formula; space group; functional; volume [Å³ per atom]
TiTaRuAl5; P4/mmm; PET-OMAD-S (machine-learned potential); 15.1